Computed values

| Compound | Method | Remark | Smallest bond length between Zn of the adsorbate and Mo of the surface [angstrom] | Smallest bond length between Cl of the adsorbate and Mo of the surface [angstrom] | d_Zn–Cl of the adsorbed species [angstrom] |
|---|---|---|---|---|---|
| ZnCl/Mo(110) adsorption system | rev-vdW-DF2 | some starts fell apart, so it may be short-lived | 2.63 | 2.51 | 2.42 |